{"compound": "2H-CdS (P6₃mc) with Cl substituting for 1.39% of the S, 2.8×10²⁰ cm⁻³", "system": "r2SCAN+rVV10-optimized lattice of the undoped material, ordered uncharged dopants", "method": "r2SCAN", "remark": "not checked against measurements", "spin–orbit coupling (SOC) contribution to the Fermi level position above the conduction band bottom for rigid-band filling of the pure host to the same electron density [eV]": -0.001}
{"compound": "InAlP₂ (space group P-4m2) with 12.5% of the Al atoms replaced by Zn (1.4×10²¹ cm⁻³)", "system": "ordered alloy, neutral dopants in a periodic supercell, undoped r2SCAN lattice parameters", "method": "r2SCAN", "remark": "not checked against measurements", "Δ(E_V − E_F) due to SOC for the undoped host with rigid bands at the same hole concentration p [eV]": 0.026}